Simulation summary

Na2CuZnF6 (P21/c) was studied in r2SCAN+U, where its net magnetic moment equals 0.00 μB/atom.